compound & system & functional & remark & formation energy in the La-rich limit (bulk La reference) [eV] & dissolution energy with respect to a free La atom [eV] \\
\hline
added lanthanum atom in amorphous SiOₓ at x = 1.75 & defect charge 0, energetically preferred site of each cell, arithmetic mean over cells & r2SCAN+rVV10 on r2SCAN geometries & not checked against measurements; the glass is a bond-switching model & 0.09 & -4.13 \\